DFT results

PBE+D3(BJ) predicts that Cu2S2Se2W in #3 has a harmonic mean of the directional hole effective masses of 0.802 m0, a G_VRH of 18.67 GPa and a Young's modulus (Voigt–Reuss–Hill average) of 46.22 GPa.
PBEsol predicts that a free-standing 2D crystal of O4SnZr has a harmonic mean of the directional hole effective masses of 1.814 m0.
PBE+D3(BJ) gives WSSe in R3m a harmonic mean of the directional hole effective masses of 0.702 m0.
PBEsol predicts that O10Sb2TaV in #8 has a harmonic mean of the directional hole effective masses of 2.140 m0.
r2SCAN gives NbO5V in #12 (remark: doubtful) a harmonic mean of the directional hole effective masses of 4.239 m0.
PBEsol predicts that H4Na2Pt in #139 (remark: doubtful) has a harmonic mean of the directional hole effective masses of 2.011 m0.
LDA predicts that LaO6Sc2Y in #31 (remark: doubtful) has a harmonic mean of the directional hole effective masses of 1.010 m0.
PBE+D3(BJ) predicts that ordered SiSe0.5S1.5 in #8 has a harmonic mean of the directional hole effective masses of 1.563 m0, a Γ-point frequency of the computational cell's topmost phonon branch of 592.9 cm-1 and an energy of mixing ΔE_mix (reference states: SiSe2 and SiS2, both in space group C2/c) of 3.694 meV per atom.
PBEsol gives ordered In0.5Ga0.5AlO3 in #8 a harmonic mean of the directional hole effective masses of 3.229 m0.
PBEsol predicts that Bi2Ge2Te5 in #8 (remark: doubtful: the gap is so narrow that the bands may be inverted) has a harmonic mean of the directional hole effective masses of 0.168 m0.
rSCAN predicts that rock-salt CsF in #225 has a harmonic mean of the directional hole effective masses of 1.954 m0.
rev-vdW-DF2 gives a free-standing 2D crystal of brucite H2MgO2 (3 layers) a harmonic mean of the directional hole effective masses of 1.010 m0.
r2SCAN predicts that ordered Ba0.5Sr0.5Hf0.5Ti0.5O3 in #47 (remark: doubtful) has a harmonic mean of the directional hole effective masses of 1.262 m0.
PBE+D3(BJ) predicts that ordered In0.5Al0.5Te in #187 has a harmonic mean of the directional hole effective masses of 0.227 m0, a G_VRH of 15.32 GPa, a Young's modulus (Voigt–Reuss–Hill average) of 38.08 GPa, a C11 of 60.87 GPa, a C12 of 19.27 GPa and a C13 of 11.14 GPa.
PBE gives BaBr6Cs4 in #167 (remark: doubtful) a harmonic mean of the directional hole effective masses of 2.241 m0.
PBE predicts that ordered Ba3Si0.5Ge0.5O5 in #121 (remark: doubtful) has a harmonic mean of the directional hole effective masses of 1.189 m0.
mBJ gives Pb2ZrTiO6 in P4mm a harmonic mean of the directional hole effective masses of 0.651 m0.
r2SCAN predicts that GeN4SiSn in #11 (remark: doubtful) has a harmonic mean of the directional hole effective masses of 1.742 m0.
PBE gives AgBeGaS3 in #2 a harmonic mean of the directional hole effective masses of 1.422 m0.
r2SCAN predicts that ordered SnGe0.5Si1.5N4 in #6 (remark: doubtful) has a harmonic mean of the directional hole effective masses of 1.543 m0.
PBEsol gives MgBe2B2O6 in Pnnm a harmonic mean of the directional hole effective masses of 1.605 m0.
PBEsol predicts that Cs2Pt3S4 in Fmmm has a harmonic mean of the directional hole effective masses of 1.229 m0.
PBE gives ordered Na0.5Li0.5TaO3 in #146 a harmonic mean of the directional hole effective masses of 2.683 m0.
PBE+D3(BJ) gives a free-standing 2D crystal of S6Sn2Ti in #12 (2 layers) a harmonic mean of the directional hole effective masses of 0.318 m0.